Relaxed structures from a DFT study of these cases:
- an As vacancy with added N near the interface of Al2O3 on As-terminated GaAs(001)
- an As vacancy near the interface of Al2O3 on As-terminated GaAs(001)

They can include metastable forms and reference structures, such as a clean host or a free molecule. Learned potentials proposed many of the starting structures, and made any amorphous part.

A periodic cell (Al56As55Ga48H4NO78), relaxed in r2SCAN:
242
Lattice="11.3358 0 0 0 11.3358 0 -0.0883 -0.3394 31.3893" pbc="T T T"
As 9.622 3.463 0.053
As 3.634 3.545 0.264
As 1.121 6.541 0.281
As 7.512 7.278 0.341
As 0.857 0.386 0.387
H 0.048 5.48 0.471
As 10.303 10.01 0.561
As 4.831 10.136 0.743
As 6.535 0.573 0.943
Ga 8.542 5.251 1.417
Ga 11.13 2.496 1.646
Ga 2.672 5.255 1.712
Ga 5.342 2.66 1.776
Ga 0.003 8.04 1.835
Ga 5.858 8.148 1.891
Ga 2.723 10.991 1.905
Ga 8.54 10.912 2.097
As 7.035 3.944 3.037
As 4.194 6.716 3.083
As 9.797 6.65 3.148
As 1.281 3.824 3.178
As 4.082 1.14 3.308
As 9.897 1.134 3.32
As 1.397 9.461 3.278
As 7.1 9.507 3.473
Ga 5.599 5.294 4.53
Ga 8.36 2.533 4.609
Ga 11.221 5.258 4.589
Ga 2.659 2.506 4.715
Ga 2.813 8.038 4.651
Ga 8.493 8.005 4.749
Ga 11.286 10.937 4.667
Ga 5.554 11.001 4.692
As 4.17 3.913 6.036
As 1.336 6.647 6.038
As 1.315 1.018 6.122
As 6.994 1.08 6.065
As 9.797 3.887 6.068
As 6.968 6.643 6.089
As 4.154 9.526 6.075
As 9.88 9.509 6.093
Ga 11.193 2.432 7.491
Ga 5.555 2.478 7.473
Ga 2.741 5.273 7.496
Ga 8.383 5.253 7.524
Ga 5.57 8.109 7.49
Ga 11.285 8.077 7.484
Ga 2.735 10.926 7.525
Ga 8.411 10.945 7.467
As 4.166 1.036 8.902
As 9.798 1.011 8.931
As 1.298 3.843 8.898
As 6.965 3.838 8.944
As 4.135 6.708 8.923
As 9.82 6.693 8.898
As 1.317 9.489 8.935
As 6.994 9.525 8.897
Ga 2.713 2.423 10.318
Ga 11.198 5.247 10.317
Ga 5.561 5.297 10.328
Ga 8.404 8.101 10.328
Ga 11.199 10.884 10.338
Ga 5.586 10.956 10.32
Ga 8.37 2.407 10.368
Ga 2.712 8.088 10.383
As 1.297 0.97 11.708
As 4.125 3.886 11.717
As 4.162 9.544 11.731
As 7.008 0.958 11.82
As 9.745 3.883 11.76
As 1.238 6.655 11.775
As 6.998 6.684 11.764
As 9.763 9.498 11.804
Ga 11.144 2.365 13.048
Ga 5.575 2.48 13.089
Ga 5.632 8.181 13.128
Ga 2.659 5.231 13.169
Ga 11.094 8.007 13.225
Ga 2.736 10.933 13.163
Ga 8.371 5.302 13.288
Ga 8.38 10.849 13.356
As 4.165 1.12 14.495
As 1.237 3.695 14.476
As 4.157 6.778 14.482
As 1.287 9.419 14.49
As 9.857 1.027 14.612
As 6.959 3.791 14.669
As 9.718 6.681 14.833
As 6.952 9.354 14.809
Ga 5.168 5.012 15.758
Ga 11.098 4.971 15.935
Ga -0.006 10.861 15.943
Ga 5.572 11.059 15.905
Ga 2.675 2.392 15.993
Ga 2.728 8.119 15.972
Ga 8.444 2.378 16.151
Ga 8.275 7.928 16.639
As 1.812 6.001 17.029
As 9.453 10.024 17.172
As 3.618 10.159 17.165
As 1.762 0.529 17.419
As 3.602 4.275 17.437
As 6.954 0.955 17.55
As 9.881 3.7 17.572
H 5.864 2.048 17.733
N 7.412 6.849 18.029
H 1.368 6.227 18.462
Al 8.567 5.501 18.607
Al 10.095 9.885 19.415
Al 4.311 10.286 19.476
Al 6.594 7.402 19.577
O 9.819 6.18 19.66
O 10.989 8.38 19.945
O 5.19 8.75 19.877
O 5.349 0.316 20.096
O 8.481 10.204 20.145
O 2.782 2.031 20.227
O 8.142 4.513 20.171
O 2.344 7.541 20.181
O 2.656 10.358 20.176
Al 7.313 0.178 20.285
O 5.253 6.279 20.335
Al 1.536 0.616 20.377
O 5.525 3.281 20.394
Al 1.282 9.114 20.368
O 0.13 10.699 20.395
O 8.29 1.676 20.511
Al 4.492 1.832 20.561
O 0.316 2.011 20.57
O 0.425 4.682 20.584
Al 4.079 7.579 20.613
Al 1.63 5.963 20.728
Al 7.295 3.154 20.788
O 2.924 4.731 20.757
O 7.827 7.799 20.795
Al 1.594 3.317 20.902
Al 9.935 4.819 20.85
Al 9.673 7.475 20.906
Al 4.678 4.758 21.092
Al 10.033 1.712 21.234
Al 7.948 9.288 21.845
O 9.725 3.325 22
O 9.823 6.098 22.139
O 9.69 8.957 22.141
O 1.152 9.103 22.141
O 7.253 10.972 22.111
O 1.827 0.662 22.252
O 4.445 1.735 22.332
Al 11.019 10.183 22.349
O 3.877 7.758 22.358
O 10.201 0.461 22.459
O 1.42 6.417 22.456
O 7.056 2.948 22.569
O 1.546 3.487 22.846
O 4.91 4.599 22.818
Al 3.452 0.418 22.997
Al 2.179 7.958 22.96
O 4.195 10.271 22.956
O 6.76 8.58 23.165
Al 5.017 8.842 23.238
Al 5.504 2.634 23.427
Al 8.624 3.107 23.375
Al 1.403 1.845 23.535
Al 1.375 5.108 23.646
Al 7.57 0.269 23.739
Al 9.597 5.975 23.853
O 8.697 1.596 24.202
O -0.049 10.397 24.153
O 8.56 4.548 24.343
O 6.07 0.981 24.357
O 8.81 7.421 24.438
Al 10.11 0.457 24.494
O 2.788 1.161 24.475
O 8.724 10.459 24.542
O 0.022 1.858 24.573
Al 4.657 5.1 24.557
O 11.164 5.407 24.601
O 2.812 5.642 24.56
O 2.134 8.514 24.627
Al 6.801 7.692 24.798
O 4.986 3.359 24.918
O 4.981 8.251 24.906
O 6.347 5.96 25.007
Al 9.17 8.924 25.314
Al 0.845 9.549 25.351
Al 7.564 4.918 25.816
Al 3.546 9.022 25.775
O 4.303 10.618 25.931
Al 5.659 0.395 25.982
Al 2.901 0.569 26.161
O 7.626 8.548 26.246
O 10.789 8.787 26.248
Al 2.772 6.06 26.348
Al 0.038 2.03 26.35
Al 10.876 5.141 26.419
O 1.961 10.369 26.372
O 10.36 0.564 26.474
O 4.191 5.071 26.468
O 9.056 5.651 26.599
Al 4.773 3.417 26.699
O 4.504 1.544 26.819
O 1.754 1.893 26.807
O 7.032 0.081 26.918
O 10.673 3.503 26.932
O 6.606 3.856 26.935
O 1.171 5.647 26.943
O 3.209 7.708 26.942
Al 7.761 8.426 27.974
Al 11.17 8.722 28.067
Al 10.376 0.364 28.243
O 3.796 3.176 28.41
Al 8.888 5.677 28.379
O 7.475 6.763 28.492
Al 6.983 0.159 28.634
Al 1.764 2.388 28.555
O 9.461 8.638 28.585
O 0.231 10.379 28.641
Al 4.482 1.42 28.731
O 11.243 1.812 28.729
Al 6.857 3.592 28.712
O 10.59 5.53 28.715
O 1.079 7.648 28.659
Al 2.998 7.734 28.736
O 8.529 4.038 28.858
Al 1.082 5.767 28.885
O 5.179 -0.22 28.99
O 6.276 1.951 28.976
O 8.852 0.059 29.088
O 2.696 0.914 29.066
Al 10.585 3.572 29.084
O 1.112 3.926 29.139
O 2.946 5.928 29.069
O 7.171 9.565 29.212
O 4.883 7.822 29.267
O 5.697 4.878 29.369
O 2.968 9.454 29.359
Al 3.938 4.512 29.622
Al 1.777 10.773 29.551
Al 6.138 6.589 29.724
Al 4.772 9.572 29.735
Al 8.864 9.776 29.917
H 6.835 0.401 30.877

A periodic cell (Al56As55Ga48H4NO78), relaxed in r2SCAN:
242
Lattice="11.3358 0 0 0 11.3358 0 -0.0883 -0.3394 31.3893" pbc="T T T"
As 9.58 3.474 0.233
As 3.635 3.577 0.297
As 1.183 6.615 0.317
As 7.531 7.347 0.332
As 0.865 0.429 0.392
H 0.114 5.556 0.536
As 10.311 10.054 0.567
As 4.852 10.185 0.742
As 6.563 0.625 0.928
Ga 8.568 5.362 1.496
Ga 11.197 2.549 1.732
Ga 2.736 5.33 1.736
Ga 5.387 2.727 1.773
Ga 0.055 8.125 1.854
Ga 5.903 8.229 1.908
Ga 2.761 11.064 1.906
Ga 8.581 10.988 2.099
As 7.072 4.02 3.063
As 4.261 6.792 3.107
As 1.353 3.91 3.212
As 9.862 6.746 3.181
As 4.138 1.213 3.31
As 1.454 9.544 3.297
As 9.946 1.185 3.357
As 7.155 9.59 3.482
Ga 8.432 2.628 4.627
Ga 5.669 5.386 4.563
Ga 11.295 5.353 4.612
Ga 2.745 2.593 4.732
Ga 2.889 8.135 4.663
Ga 0.026 11.02 4.699
Ga 5.625 11.096 4.696
Ga 8.564 8.113 4.766
As 1.401 1.116 6.136
As 7.069 1.175 6.073
As 4.249 4.006 6.058
As 9.879 3.985 6.081
As 1.419 6.746 6.051
As 7.057 6.748 6.106
As 4.239 9.627 6.084
As 9.956 9.604 6.118
Ga 5.654 2.586 7.488
Ga 11.299 2.551 7.502
Ga 2.836 5.386 7.51
Ga 8.491 5.373 7.536
Ga 0.045 8.185 7.497
Ga 5.671 8.229 7.498
Ga 2.842 11.044 7.535
Ga 8.503 11.06 7.48
As 9.899 1.137 8.926
As 4.271 1.155 8.923
As 1.409 3.959 8.918
As 7.067 3.966 8.938
As 4.25 6.823 8.919
As 9.943 6.799 8.92
As 1.43 9.603 8.928
As 7.09 9.652 8.915
Ga 2.848 2.569 10.346
Ga 8.493 2.563 10.35
Ga 5.671 5.418 10.337
Ga 8.509 8.214 10.319
Ga -0.005 11.026 10.309
Ga 0.012 5.382 10.356
Ga 2.848 8.22 10.366
Ga 5.703 11.098 10.354
As 1.423 1.105 11.698
As 9.898 9.629 11.742
As 4.274 9.667 11.741
As 7.104 1.187 11.815
As 4.26 4.032 11.762
As 9.866 4.021 11.764
As 1.474 6.756 11.792
As 7.11 6.803 11.766
Ga -0.033 2.53 13.033
Ga -0.019 8.167 13.097
Ga 5.682 8.237 13.132
Ga 5.723 2.714 13.203
Ga 2.867 11.088 13.161
Ga 8.543 11.081 13.202
Ga 2.913 5.397 13.313
Ga 8.438 5.381 13.295
As 9.997 1.168 14.549
As 4.284 1.282 14.504
As 1.389 3.837 14.489
As 1.419 9.558 14.462
As 7.039 9.643 14.589
As 4.48 6.841 14.725
As 9.98 6.762 14.652
As 7.039 4.042 14.838
Ga 8.798 8.515 15.845
Ga 5.681 -0.109 15.918
Ga 2.879 8.247 15.91
Ga 0.184 11.075 15.891
Ga 2.855 2.592 16.036
Ga 11.248 5.073 15.981
Ga 8.544 2.491 16.062
Ga 5.771 5.52 16.584
As 1.925 6.152 17.024
As 3.719 10.266 17.119
As 9.6 10.314 17.14
As 1.903 0.67 17.404
As 7.053 1.092 17.545
As 9.989 3.723 17.526
As 3.685 4.439 17.534
H 5.949 2.169 17.717
N 6.899 6.256 18.021
H 1.371 6.404 18.407
Al 8.398 5.291 18.544
Al 10.028 9.807 19.383
Al 6.378 7.137 19.547
Al 4.242 10.177 19.451
O 9.614 6.091 19.566
O 5.047 8.598 19.829
O 10.879 8.276 19.874
O 8.387 10.098 20.047
O 5.294 0.212 20.065
O 8.102 4.31 20.128
O 2.571 10.233 20.128
O 2.706 1.929 20.246
O 2.225 7.437 20.194
Al 7.245 0.081 20.259
Al 1.179 9.008 20.339
Al 1.475 0.505 20.39
O 5.438 3.175 20.405
O 5.086 6.158 20.44
O 0.059 10.591 20.367
O 0.312 4.595 20.54
O 8.219 1.555 20.557
Al 4.419 1.717 20.556
O 0.24 1.895 20.592
Al 3.945 7.485 20.644
O 7.672 7.691 20.648
Al 1.524 5.859 20.725
Al 7.204 3.023 20.8
O 2.796 4.612 20.788
Al 9.825 4.716 20.784
Al 9.527 7.371 20.802
Al 1.494 3.221 20.884
Al 4.544 4.617 21.119
Al 9.955 1.611 21.264
Al 7.804 9.146 21.766
O 9.665 3.233 22.009
O 9.545 8.826 22.048
O 9.695 6.014 22.054
O 1.028 8.984 22.115
O 7.167 10.839 22.068
O 1.791 0.53 22.25
O 4.392 1.639 22.328
Al 10.884 10.024 22.328
O 10.109 0.31 22.437
O 1.329 6.317 22.445
O 3.756 7.675 22.381
O 6.982 2.885 22.58
O 1.458 3.385 22.836
O 4.796 4.459 22.844
O 4.16 10.181 22.929
Al 3.419 0.325 23.012
Al 2.061 7.862 22.961
O 6.667 8.428 23.11
Al 4.933 8.73 23.233
Al 5.423 2.574 23.428
Al 8.556 3.031 23.38
Al 1.359 1.733 23.498
Al 1.316 5.01 23.627
Al 7.474 0.166 23.697
Al 9.522 5.914 23.777
O 11.125 10.192 24.142
O 8.619 1.49 24.155
O 5.987 0.883 24.336
O 8.512 4.487 24.337
Al 10.009 0.321 24.448
O 8.755 7.348 24.415
O 2.739 1.093 24.473
O -0.035 1.648 24.495
O 11.098 5.381 24.519
O 8.607 10.359 24.525
Al 4.592 5.011 24.583
O 2.73 5.546 24.57
O 2.053 8.43 24.622
Al 6.744 7.611 24.788
O 4.922 8.178 24.909
O 4.979 3.282 24.952
O 6.297 5.882 25.005
Al 9.118 8.845 25.307
Al 0.757 9.448 25.357
Al 7.534 4.863 25.825
Al 3.473 8.946 25.768
O 4.226 10.542 25.929
Al 5.585 0.32 25.975
Al 2.829 0.496 26.163
Al -0.044 1.921 26.245
O 7.579 8.455 26.244
Al 10.817 5.046 26.294
O 10.715 8.706 26.282
O 1.878 10.298 26.346
Al 2.692 5.981 26.365
O 10.28 0.472 26.475
O 4.13 5.007 26.461
O 9.039 5.585 26.624
Al 4.747 3.361 26.727
O 10.618 3.413 26.663
O 4.426 1.471 26.813
O 1.639 1.785 26.819
O 6.957 0.01 26.912
O 1.063 5.586 26.939
O 3.133 7.641 26.943
O 6.579 3.825 26.965
Al 7.72 8.358 27.977
Al 11.107 8.691 28.095
Al 10.28 0.333 28.253
O 3.846 3.147 28.405
Al 8.864 5.586 28.402
O 7.454 6.692 28.507
Al 6.912 0.107 28.627
Al 1.555 2.288 28.557
O 9.402 8.601 28.618
Al 4.416 1.386 28.722
Al 6.813 3.539 28.74
O 1.009 7.593 28.664
Al 2.932 7.678 28.744
O 0.175 10.361 28.656
O 11.074 1.82 28.782
O 8.494 3.955 28.924
O 10.526 5.432 28.888
Al 1.008 5.697 28.862
O 5.106 -0.259 28.991
O 6.234 1.893 28.972
O 2.877 5.858 29.021
O 8.765 -0.006 29.106
O 2.612 0.9 29.073
O 1.054 3.856 29.191
O 7.084 9.496 29.205
O 4.822 7.757 29.296
Al 10.505 3.556 29.393
O 5.677 4.848 29.411
O 2.919 9.405 29.368
Al 3.907 4.475 29.609
Al 1.732 10.73 29.565
Al 6.118 6.555 29.747
Al 4.74 9.521 29.734
Al 8.775 9.71 29.955
H 6.851 0.442 30.86

A periodic cell (Al56As55Ga48H4NO78, charge +1, net moment 1 μB), relaxed in r2SCAN:
242
Lattice="11.3358 0 0 0 11.3358 0 -0.0883 -0.3394 31.3893" pbc="T T T"
As 10.036 3.909 0.192
As 3.611 3.554 0.262
As 1.108 6.531 0.288
As 0.843 0.381 0.39
H 11.331 5.37 0.421
As 7.484 7.299 0.358
As 10.286 10.006 0.566
As 4.806 10.133 0.741
As 6.506 0.561 0.953
Ga 8.449 5.355 1.568
Ga 11.218 2.443 1.737
Ga 2.667 5.255 1.724
Ga 5.299 2.647 1.778
Ga 11.321 8.031 1.839
Ga 5.826 8.159 1.908
Ga 2.708 10.987 1.919
Ga 8.514 10.892 2.102
As 6.999 3.92 3.053
As 4.173 6.721 3.095
As 1.305 3.835 3.227
As 9.798 6.679 3.209
As 4.065 1.134 3.325
As 9.86 1.132 3.32
As 1.383 9.453 3.281
As 7.08 9.505 3.49
Ga 8.349 2.54 4.639
Ga 5.579 5.306 4.55
Ga 11.213 5.254 4.631
Ga 2.799 8.041 4.671
Ga 11.279 10.938 4.671
Ga 5.542 11.003 4.712
Ga 2.669 2.5 4.758
Ga 8.473 8.029 4.795
As 1.301 1.016 6.131
As 6.984 1.082 6.079
As 4.172 3.918 6.059
As 9.785 3.886 6.089
As 6.954 6.644 6.105
As 1.329 6.651 6.056
As 4.142 9.527 6.087
As 9.873 9.528 6.11
Ga 11.185 2.428 7.514
Ga 5.552 2.48 7.498
Ga 2.734 5.275 7.518
Ga 8.37 5.256 7.546
Ga 5.555 8.111 7.51
Ga 11.274 8.084 7.502
Ga 2.722 10.925 7.542
Ga 8.402 10.953 7.492
As 4.155 1.037 8.91
As 9.79 1.014 8.948
As 1.291 3.843 8.908
As 4.126 6.71 8.938
As 9.811 6.697 8.906
As 1.309 9.49 8.948
As 6.984 9.527 8.906
As 6.959 3.839 8.961
Ga 2.707 2.424 10.331
Ga 11.19 5.25 10.328
Ga 5.552 5.298 10.344
Ga 8.395 8.102 10.341
Ga 5.577 10.957 10.332
Ga 8.363 2.409 10.388
Ga 2.702 8.089 10.4
Ga 11.191 10.883 10.354
As 1.292 0.971 11.716
As 4.118 3.886 11.724
As 4.155 9.545 11.738
As 7 0.958 11.827
As 9.74 3.887 11.769
As 1.23 6.654 11.783
As 6.991 6.685 11.772
As 9.755 9.498 11.811
Ga 11.139 2.367 13.055
Ga 5.569 2.482 13.098
Ga 5.624 8.181 13.135
Ga 2.653 5.232 13.178
Ga 11.087 8.007 13.233
Ga 2.73 10.934 13.173
Ga 8.364 5.303 13.298
Ga 8.372 10.849 13.364
As 4.16 1.121 14.5
As 1.234 3.693 14.48
As 4.151 6.777 14.485
As 1.281 9.417 14.492
As 9.852 1.026 14.612
As 6.955 3.79 14.674
As 9.716 6.679 14.836
As 6.947 9.353 14.809
Ga 5.165 5.012 15.763
Ga 11.095 4.968 15.938
Ga -0.011 10.861 15.943
Ga 5.567 11.056 15.906
Ga 2.671 2.392 15.999
Ga 2.721 8.116 15.975
Ga 8.443 2.375 16.153
Ga 8.273 7.926 16.635
As 1.806 5.999 17.031
As 9.444 10.025 17.165
As 3.612 10.156 17.159
As 1.756 0.526 17.419
As 3.598 4.275 17.44
As 6.953 0.95 17.548
As 9.882 3.692 17.571
H 5.863 2.042 17.737
N 7.409 6.844 18.017
H 1.356 6.224 18.464
Al 8.565 5.498 18.593
Al 10.101 9.884 19.403
Al 4.314 10.279 19.465
O 9.821 6.179 19.641
Al 6.597 7.398 19.567
O 10.995 8.378 19.934
O 5.195 8.746 19.869
O 5.35 0.308 20.087
O 8.489 10.202 20.138
O 2.786 2.028 20.216
O 8.143 4.511 20.159
O 2.35 7.541 20.172
O 2.662 10.355 20.171
Al 7.316 0.174 20.268
O 5.258 6.273 20.327
Al 1.541 0.612 20.362
O 5.527 3.274 20.381
Al 1.288 9.111 20.357
O 0.132 10.697 20.39
O 8.294 1.67 20.499
Al 4.495 1.825 20.548
O 0.321 2.007 20.559
O 0.429 4.68 20.57
Al 4.085 7.573 20.602
O 2.926 4.73 20.745
Al 1.632 5.963 20.71
Al 7.297 3.148 20.769
Al 9.938 4.814 20.828
O 7.83 7.797 20.783
Al 1.597 3.315 20.882
Al 9.676 7.473 20.887
Al 4.681 4.75 21.073
Al 10.037 1.708 21.218
Al 7.955 9.286 21.831
O 9.731 3.321 21.985
O 9.828 6.095 22.118
O 9.694 8.952 22.134
O 1.158 9.102 22.132
O 7.252 10.967 22.099
O 1.83 0.657 22.242
O 4.449 1.726 22.321
O 3.886 7.753 22.349
Al 11.024 10.179 22.331
O 1.426 6.418 22.441
O 10.206 0.46 22.452
O 7.059 2.944 22.552
O 1.551 3.485 22.831
O 4.91 4.579 22.804
Al 2.187 7.958 22.945
Al 3.453 0.415 22.988
O 4.182 10.26 22.988
O 6.768 8.576 23.16
Al 5.025 8.836 23.229
Al 5.504 2.641 23.405
Al 8.627 3.102 23.353
Al 1.407 1.844 23.515
Al 1.383 5.105 23.62
Al 7.568 0.267 23.724
Al 9.599 5.973 23.826
O -0.049 10.392 24.142
O 8.697 1.596 24.19
O 6.071 0.977 24.349
O 8.567 4.544 24.325
O 8.816 7.41 24.436
Al 10.11 0.455 24.461
O 2.789 1.165 24.468
Al 4.662 5.095 24.537
O 2.821 5.634 24.542
O 8.723 10.46 24.534
O 0.025 1.858 24.558
O 11.167 5.401 24.581
O 2.139 8.501 24.621
Al 6.807 7.689 24.788
O 5.012 3.361 24.912
O 4.989 8.247 24.901
O 6.347 5.956 24.994
Al 9.175 8.923 25.297
Al 0.85 9.542 25.333
Al 7.564 4.911 25.788
Al 3.555 9.018 25.76
O 4.305 10.616 25.943
Al 5.665 0.391 25.971
Al 2.903 0.559 26.147
O 7.636 8.538 26.243
O 10.794 8.783 26.239
Al 0.05 2.021 26.323
Al 2.777 6.064 26.32
Al 10.88 5.152 26.383
O 1.956 10.366 26.363
O 10.361 0.574 26.474
O 4.188 5.064 26.464
O 9.052 5.624 26.594
Al 4.781 3.416 26.686
O 4.513 1.546 26.817
O 1.754 1.882 26.811
O 7.035 0.08 26.916
O 10.696 3.507 26.931
O 6.62 3.861 26.934
O 1.173 5.657 26.921
O 3.215 7.705 26.935
Al 7.774 8.418 27.968
Al 11.178 8.728 28.051
Al 10.377 0.37 28.237
O 3.797 3.169 28.414
Al 8.888 5.656 28.37
Al 1.789 2.39 28.549
O 7.493 6.754 28.509
Al 6.986 0.15 28.628
O 9.473 8.643 28.581
O 0.233 10.385 28.641
Al 4.491 1.415 28.721
O 11.229 1.822 28.749
Al 6.871 3.584 28.698
O 10.594 5.528 28.688
O 1.081 7.648 28.656
Al 3.003 7.733 28.726
Al 10.61 3.581 28.93
O 8.565 3.998 28.881
Al 1.09 5.772 28.851
O 5.186 -0.222 28.995
O 6.29 1.948 28.985
O 8.855 0.075 29.102
O 2.702 0.913 29.073
O 1.118 3.932 29.1
O 2.947 5.93 29.079
O 7.183 9.561 29.207
O 4.891 7.82 29.265
O 5.712 4.869 29.371
O 2.969 9.452 29.357
Al 1.781 10.773 29.541
Al 3.945 4.512 29.616
Al 6.14 6.584 29.723
Al 4.772 9.569 29.729
Al 8.874 9.779 29.905
H 6.806 0.387 30.886

A periodic cell (Al56As55Ga48H4NO78, charge +1, net moment 1 μB), relaxed in r2SCAN:
242
Lattice="11.3358 0 0 0 11.3358 0 -0.0883 -0.3394 31.3893" pbc="T T T"
As 9.622 3.462 0.044
As 3.634 3.539 0.262
As 1.117 6.533 0.277
As 7.516 7.28 0.34
As 0.858 0.387 0.385
H 0.047 5.47 0.474
As 10.305 10.011 0.561
As 4.833 10.137 0.742
As 6.536 0.573 0.942
Ga 8.543 5.25 1.407
Ga 11.13 2.494 1.636
Ga 2.672 5.251 1.705
Ga 5.343 2.658 1.773
Ga 0.003 8.04 1.827
Ga 5.859 8.148 1.887
Ga 2.724 10.991 1.9
Ga 8.541 10.913 2.094
As 7.036 3.944 3.03
As 9.797 6.649 3.142
As 4.194 6.715 3.076
As 1.281 3.823 3.172
As 4.082 1.139 3.305
As 9.898 1.134 3.315
As 1.398 9.461 3.272
As 7.101 9.507 3.47
Ga 5.6 5.293 4.519
Ga 8.36 2.534 4.598
Ga 11.221 5.258 4.577
Ga 2.813 8.037 4.639
Ga 2.659 2.506 4.707
Ga 8.494 8.004 4.74
Ga 11.288 10.936 4.656
Ga 5.554 11.001 4.682
As 4.17 3.913 6.03
As 1.336 6.647 6.03
As 1.315 1.018 6.115
As 6.995 1.08 6.056
As 9.797 3.888 6.059
As 6.967 6.642 6.082
As 4.153 9.526 6.067
As 9.883 9.507 6.086
Ga 8.413 10.944 7.447
Ga 11.193 2.434 7.476
Ga 5.556 2.477 7.459
Ga 2.74 5.274 7.481
Ga 8.383 5.252 7.51
Ga 5.569 8.109 7.474
Ga 11.288 8.075 7.473
Ga 2.736 10.926 7.511
As 4.165 1.037 8.894
As 9.798 1.011 8.916
As 1.297 3.846 8.889
As 6.965 3.837 8.936
As 4.133 6.71 8.913
As 9.821 6.689 8.89
As 1.321 9.49 8.93
As 6.995 9.526 8.882
Ga 2.713 2.428 10.299
Ga 8.37 2.402 10.347
Ga 11.197 5.244 10.307
Ga 5.556 5.297 10.308
Ga 8.401 8.099 10.304
Ga 11.2 10.889 10.315
Ga 5.59 10.955 10.298
Ga 2.716 8.09 10.373
As 1.299 0.97 11.693
As 4.122 3.89 11.705
As 6.999 6.681 11.746
As 4.179 9.542 11.726
As 7.004 0.959 11.81
As 9.746 3.868 11.756
As 1.235 6.659 11.769
As 9.76 9.499 11.783
Ga 11.16 2.362 13.041
Ga 5.573 2.486 13.069
Ga 5.633 8.159 13.12
Ga 2.753 10.945 13.131
Ga 2.657 5.234 13.152
Ga 11.089 8.019 13.202
Ga 8.356 5.285 13.254
Ga 8.381 10.842 13.32
As 4.155 1.137 14.48
As 1.228 3.709 14.47
As 4.15 6.783 14.479
As 1.298 9.432 14.455
As 9.819 1.034 14.603
As 6.942 3.803 14.658
As 9.704 6.668 14.799
As 6.937 9.378 14.811
Ga 5.154 5.022 15.761
Ga 11.088 4.979 15.934
Ga 0.067 10.973 15.859
Ga 5.541 11.081 15.902
Ga 2.676 2.421 15.98
Ga 2.724 8.136 15.961
Ga 8.432 2.417 16.132
Ga 8.149 7.831 16.534
As 1.797 6.024 17.022
As 9.828 9.611 17.116
As 3.611 10.172 17.17
As 1.773 0.559 17.416
As 3.58 4.301 17.44
As 6.994 0.929 17.511
As 9.877 3.703 17.568
H 5.975 2.037 17.784
N 7.39 6.838 18.018
H 1.353 6.26 18.452
Al 8.562 5.5 18.611
Al 10.117 9.89 19.459
Al 4.319 10.295 19.486
Al 6.58 7.408 19.573
O 9.811 6.189 19.657
O 5.186 8.752 19.871
O 11.002 8.377 19.954
O 5.371 0.329 20.081
O 8.495 10.236 20.059
O 2.786 2.031 20.229
O 8.139 4.52 20.168
O 2.345 7.543 20.183
O 2.662 10.37 20.177
Al 7.324 0.179 20.302
O 5.252 6.284 20.338
Al 1.544 0.625 20.407
O 5.525 3.288 20.389
Al 1.297 9.117 20.379
O 0.146 10.706 20.385
O 8.286 1.684 20.503
Al 4.497 1.837 20.57
O 0.319 2.016 20.574
O 0.423 4.69 20.583
Al 4.078 7.583 20.623
Al 1.63 5.968 20.743
Al 7.294 3.162 20.795
O 2.923 4.736 20.76
O 7.825 7.822 20.774
Al 1.594 3.325 20.913
Al 9.934 4.828 20.857
Al 9.674 7.478 20.907
Al 4.678 4.762 21.099
Al 10.035 1.721 21.241
Al 7.934 9.264 21.878
O 9.72 3.332 21.999
O 9.815 6.109 22.142
O 9.686 8.975 22.114
O 1.153 9.109 22.148
O 7.28 10.957 22.099
O 1.83 0.666 22.264
O 4.449 1.739 22.334
O 3.869 7.761 22.365
Al 11.022 10.188 22.371
O 10.207 0.461 22.452
O 1.412 6.421 22.465
O 7.058 2.948 22.57
O 4.913 4.6 22.821
O 1.544 3.492 22.851
O 4.219 10.282 22.912
Al 3.46 0.421 23.009
Al 2.173 7.957 22.976
O 6.752 8.572 23.167
Al 5.008 8.845 23.247
Al 5.507 2.637 23.433
Al 8.625 3.112 23.383
Al 1.407 1.851 23.551
Al 7.578 0.267 23.739
Al 1.372 5.113 23.662
Al 9.595 5.981 23.864
O 8.701 1.595 24.197
O -0.048 10.401 24.164
O 6.075 0.977 24.348
O 8.555 4.554 24.342
O 8.812 7.435 24.432
Al 10.112 0.461 24.52
O 2.795 1.165 24.481
O 8.726 10.455 24.539
O 0.023 1.861 24.585
Al 4.657 5.102 24.564
O 11.161 5.414 24.61
O 2.815 5.653 24.562
O 2.134 8.527 24.635
Al 6.794 7.695 24.812
O 4.989 3.359 24.921
O 4.978 8.261 24.912
O 6.345 5.964 25.01
Al 9.168 8.925 25.331
Al 0.845 9.556 25.369
Al 7.56 4.92 25.821
Al 3.542 9.031 25.792
O 4.306 10.626 25.916
Al 5.664 0.399 25.982
Al 2.907 0.577 26.17
O 7.623 8.549 26.252
O 10.788 8.79 26.258
Al 0.039 2.033 26.369
Al 10.874 5.152 26.439
Al 2.776 6.063 26.357
O 1.969 10.373 26.383
O 10.359 0.561 26.474
O 4.194 5.072 26.467
O 9.048 5.66 26.595
Al 4.774 3.418 26.705
O 4.508 1.545 26.821
O 1.76 1.902 26.806
O 7.038 0.083 26.915
O 10.664 3.508 26.935
O 6.606 3.856 26.938
O 1.178 5.647 26.944
O 3.211 7.711 26.949
Al 7.755 8.427 27.983
Al 11.166 8.718 28.081
Al 10.375 0.359 28.246
O 3.794 3.176 28.411
Al 8.884 5.683 28.378
O 7.469 6.763 28.494
Al 6.983 0.161 28.633
Al 1.774 2.394 28.556
O 9.456 8.636 28.591
O 0.231 10.377 28.643
Al 4.484 1.421 28.736
O 11.245 1.812 28.709
Al 6.859 3.593 28.716
O 10.591 5.538 28.688
O 1.081 7.648 28.666
Al 3 7.735 28.745
O 8.531 4.043 28.855
Al 1.084 5.768 28.889
O 5.18 -0.22 28.985
O 6.278 1.952 28.977
O 8.851 0.058 29.089
O 2.697 0.914 29.063
Al 10.582 3.571 29.068
O 1.107 3.927 29.137
O 2.948 5.926 29.072
O 7.166 9.567 29.217
O 4.884 7.822 29.271
O 5.698 4.877 29.373
O 2.971 9.456 29.361
Al 3.94 4.512 29.626
Al 1.779 10.773 29.55
Al 6.136 6.588 29.729
Al 4.777 9.573 29.735
Al 8.86 9.776 29.923
H 6.833 0.407 30.878
